Calculated properties

crystal, symmetry, case, functional, remark, result
B-Ta2O5, -, "F_i, best-case growth conditions for incorporation, μ_F = -2.88 eV with the elemental standard state as zero", r2SCAN with HSE06 band edges, a lower state may be missing; the guest may have taken a host atom's site; not checked against measurements, E_form at the VBM (q = +3) -1.65 eV; E_form at the VBM (q = +2) -0.44 eV; E_form at the VBM (q = +1) 1.01 eV
cadmoselite (CdSe), -, "Cl_Se, dopant-favourable growth limit, (Δμ_Cl, Δμ_Se) = (-2.14, -1.45) eV with respect to the elements", r2SCAN+rVV10 with HSE06 band edges, not checked against measurements, E_form at the VBM (q = +1) -0.95 eV; formation energy ΔEf with the Fermi level at the center of the bandgap -0.16 eV
C, Fd-3m, "W_i, best-case growth conditions for incorporation, μ_W = -0.46 eV with the elemental standard state as zero", r2SCAN with HSE06 band edges, a lower state may be missing; not converged with the cell's size; not checked against measurements, E_form at the VBM (q = +1) 20.01 eV; E_form at the VBM (q = 0) 21.06 eV; E_form at the VBM (q = -1) 25.87 eV; E_form at the VBM (q = -2) 31.32 eV; formation energy ΔEf with the Fermi level at the center of the bandgap 21.06 eV
Ge, -, "Cr_Ge, dopant-favourable growth limit, (Δμ_Cr, Δμ_Ge) = (-0.02, 0) eV with respect to the elements", r2SCAN with HSE06 band edges, an unsure finite-size correction; a lower state may be missing; the defect may not keep this charge in a larger cell; not checked against measurements, E_form at the VBM (q = +1) 2.78 eV
HfO2, Pca2_1, "Ta_i, Δμi = 0 for all elements, relative to the elemental phases", HSE, a lower state may be missing; a hybrid suits this metal reservoir poorly; not checked against measurements, E_form at the VBM (q = -1) 13.12 eV
GaP, -, "Al_i, best-case growth conditions for incorporation, μ_Al = -0.44 eV with the elemental standard state as zero", r2SCAN with HSE06 band edges, a lower state may be missing; not checked against measurements, E_form at the VBM (q = +2) 1.88 eV; E_form at the VBM (q = -1) 6.62 eV
hafnon (HfSiO4), -, "Sb_Hf, dopant-favourable growth limit, (Δμ_Sb, Δμ_Hf) = (-2.29, -9.45) eV with respect to the elements", r2SCAN with HSE06 band edges + a polaron self-interaction correction, not checked against measurements, E_form at the VBM (q = 0) 1.98 eV
Si2CN4, Aea2, "Cl on N's site, on the 8b site with 1 C neighbours at a mean 1.21 Å, with chemical potentials relative to the elements of -1.2 eV for Cl and 0 eV for N", r2SCAN with HSE06 band edges, the host itself is unstable; the chemical potentials are unsure; not converged with the cell's size; not checked against measurements, E_form at the VBM (q = +2) 1.45 eV; E_form at the VBM (q = +1) 2.22 eV; E_form at the VBM (q = 0) 2.37 eV; formation energy ΔEf with the Fermi level at the center of the bandgap 2.37 eV
alpha-TeO2, -, "B_Te, dopant-favourable growth limit, (Δμ_B, Δμ_Te) = (-4.7, -0.97) eV with respect to the elements", r2SCAN with HSE06 band edges, not checked against measurements, E_form at the VBM (q = +1) 1.57 eV; E_form at the VBM (q = 0) 3.13 eV; E_form at the VBM (q = -1) 3.26 eV; E_form at the VBM (q = -2) 7.26 eV; formation energy ΔEf with the Fermi level at the center of the bandgap 1.17 eV
AlSb, -, "P_Al, dopant-favourable growth limit, (Δμ_P, Δμ_Al) = (-0.98, -0.48) eV with respect to the elements", r2SCAN+rVV10 with HSE06 band edges, not checked against measurements, E_form at the VBM (q = +2) 1.62 eV; E_form at the VBM (q = +1) 1.95 eV; E_form at the VBM (q = 0) 2.72 eV; E_form at the VBM (q = -1) 4.34 eV; E_form at the VBM (q = -2) 6.17 eV; E_form at the VBM (q = -3) 8.34 eV
ScAl7N8, Cm, "Zn_Sc, chemically ordered alloy, growth conditions giving the lowest formation energy, Δμ(Zn) = 0 eV, Δμ(Sc) = -3.33 eV with respect to elemental Zn and Sc", r2SCAN with HSE06 band edges, the host itself is unstable; the chemical potentials are unsure; an unsure finite-size correction; not checked against measurements, E_form at the VBM (q = +3) 1.56 eV
cubic Y2O3, Ia-3, "Ag_i, Δμi = 0 for all elements, relative to the elemental phases", HSE, a lower state may be missing; the guest may have taken a host atom's site; not checked against measurements, E_form at the VBM (q = -1) 9.43 eV